Computed values

Nb$_{5}$Cu in P4/mmm was studied in r²SCAN+SOC, where its density of states within about 0.2 eV of the Fermi level equals 0.960 states/eV per atom.

Within PBEsol, the (100) surface plane of TiIn$_{2}$ in Cmmm (d$_{slab}$ = 4.2 Å) is found to have a density of states within about 0.2 eV of the Fermi level of 1.223 states/eV per atom.

Within PBEsol, the (010) surface plane of Ba$_{2}$SrReO$_{6}$ in C2/m (d$_{slab}$ = 8.9 Å) (remark: doubtful: the average over energy may be far from the value at the Fermi level itself, and can even change the other way) is found to have a density of states within about 0.2 eV of the Fermi level of 0.488 states/eV per atom.

Within PBEsol, the (100) surface of SnTe3 in P4/nmm (8.8 Å film) (remark: doubtful) is found to have a density of states within about 0.2 eV of the Fermi level of 0.405 states/eV per atom.

Within PBEsol, the (001) surface plane of LaZrTe$_{3}$ in C2/m (d$_{slab}$ = 9.4 Å) is found to have a density of states within about 0.2 eV of the Fermi level of 0.571 states/eV per atom.

Within PBEsol, the (110) surface plane of SrZrPd$_{2}$ in P4/mmm (d$_{slab}$ = 7.2 Å) (remark: doubtful) is found to have a density of states within about 0.2 eV of the Fermi level of 0.664 states/eV per atom.

Within r2SCAN, UHg$_{2}$ in P6/mmm is found to have a density of states within about 0.2 eV of the Fermi level of 0.611 states/eV per atom, a mean Fermi velocity of 3.484 10⁵ m/s, a spin polarisation near the Fermi level of 46.10 % and a largest spin moment on one atom of 3.067 μB.

The (100) surface plane of Ca$_{5}$LaN$_{4}$ in C2/m (d$_{slab}$ = 7.6 Å) was studied in r2SCAN, where its density of states within about 0.2 eV of the Fermi level equals 0.476 states/eV per atom.

Within HSE06, a (100)-oriented film of BaZn$_{2}$Sb$_{2}$ (≈13-Å-thick layer with the outermost Zn substituted by Hg, indices in the ordered crystal's lattice basis) is found to have a density of states within about 0.2 eV of the Fermi level of 0.304 states/eV per atom.

Within PBEsol, the (001) surface plane of CoNiSi in Pnma (d$_{slab}$ = 14.0 Å) is found to have a density of states within about 0.2 eV of the Fermi level of 0.908 states/eV per atom.

Within r2SCAN, Cr$_{3}$Rh$_{4}$ in C2/m is found to have a density of states within about 0.2 eV of the Fermi level of 1.087 states/eV per atom.

The (110) surface of Y2PdAg in P4/mmm (14.9 Å film) was studied in HISS (remark: doubtful), where its density of states within about 0.2 eV of the Fermi level equals 0.555 states/eV per atom.

The (001) surface of SrIr4In6 in I-42m (15.0 Å film) was studied in optB88-vdW, where its density of states within about 0.2 eV of the Fermi level equals 0.672 states/eV per atom.

The (100) surface plane of SrRh$_{2}$SiAs in I4mm (d$_{slab}$ = 8.2 Å) was studied in HSE06, where its density of states within about 0.2 eV of the Fermi level equals 0.398 states/eV per atom.

Within PBEsol, Hf$_{5}$Fe$_{4}$Zn in P4/mmm (remark: doubtful) is found to have a density of states within about 0.2 eV of the Fermi level of 0.473 states/eV per atom.

Within PBEsol, the (110) surface plane of Zr$_{2}$MoAu in P4/mmm (d$_{slab}$ = 4.8 Å) (remark: doubtful) is found to have a density of states within about 0.2 eV of the Fermi level of 0.848 states/eV per atom.

The (10-10) surface plane of UAu$_{2}$ in P6/mmm (d$_{slab}$ = 8.3 Å) was studied in rVV10 (remark: not the ground state), where its density of states within about 0.2 eV of the Fermi level equals 1.674 states/eV per atom, its spin polarisation near the Fermi level equals 60.75 % and its largest spin moment on one atom equals 2.568 μB.

The (110) surface plane of V$_{4}$MoMn$_{5}$ in P4/mmm (d$_{slab}$ = 8.1 Å) was studied in HSE06, where its density of states within about 0.2 eV of the Fermi level equals 0.474 states/eV per atom.

Within r2SCAN, the (10-10) surface plane of Ti$_{4}$Ir$_{3}$ in P6$_{3}$/m (d$_{slab}$ = 12.9 Å) is found to have a density of states within about 0.2 eV of the Fermi level of 0.683 states/eV per atom.

Y$_{3}$NiGa$_{3}$Si$_{2}$ in P-62m was studied in HSEsol, where its density of states within about 0.2 eV of the Fermi level equals 0.382 states/eV per atom.

Within PBEsol, LaGa2Ge2 in P-3m1 is found to have a density of states within about 0.2 eV of the Fermi level of 0.391 states/eV per atom.

The (010) surface of Sr4Cu2Al3 in C2/m (6.0 Å film) was studied in LDA, where its density of states within about 0.2 eV of the Fermi level equals 0.658 states/eV per atom.

Within HISS, the (10-11) surface plane of Mo$_{6}$Cr$_{7}$ in R-3m (d$_{slab}$ = 12.3 Å) is found to have a density of states within about 0.2 eV of the Fermi level of 0.589 states/eV per atom.

Within HSE03, the (11-20) surface of ScNbC2 in P63/mmc (8.0 Å film) is found to have a density of states within about 0.2 eV of the Fermi level of 0.387 states/eV per atom.

The (110) surface of V2Mo in I4/mmm (10.6 Å film) was studied in HSE06, where its density of states within about 0.2 eV of the Fermi level equals 0.767 states/eV per atom.

The (010) surface plane of Ba$_{3}$Au$_{4}$Cu$_{2}$ in C2/m (d$_{slab}$ = 6.9 Å) was studied in optB88-vdW, where its density of states within about 0.2 eV of the Fermi level equals 0.352 states/eV per atom.

The (001) surface plane of MgRhIn$_{2}$ in Cmcm (d$_{slab}$ = 16.8 Å) was studied in LDA, where its density of states within about 0.2 eV of the Fermi level equals 0.502 states/eV per atom.

The (110) surface plane of MoIr in P4/mmm (d$_{slab}$ = 5.8 Å) was studied in PBEsol, where its density of states within about 0.2 eV of the Fermi level equals 1.183 states/eV per atom.

Within r2SCAN, the (101) surface plane of La$_{2}$Ni$_{2}$Ag in P4/mbm (d$_{slab}$ = 8.5 Å) (remark: doubtful) is found to have a density of states within about 0.2 eV of the Fermi level of 0.868 states/eV per atom.

Within PBEsol, the (001) surface plane of Fe$_{4}$PdNi$_{7}$ in P-1 (d$_{slab}$ = 12.3 Å) is found to have a density of states within about 0.2 eV of the Fermi level of 1.037 states/eV per atom, a spin polarisation near the Fermi level of -66.91 % and a largest spin moment on one atom of 2.929 μB.

The (110) surface plane of Ag$_{5}$Cu in P4/mmm (d$_{slab}$ = 4.0 Å) was studied in r2SCAN (remark: doubtful), where its density of states within about 0.2 eV of the Fermi level equals 0.285 states/eV per atom.

A (001)-oriented film of SrNi$_{4}$P$_{2}$ (≈9-Å-thick layer with the outermost Sr substituted by Ba, indices in the ordered crystal's lattice basis) was studied in LDA, where its density of states within about 0.2 eV of the Fermi level equals 0.901 states/eV per atom.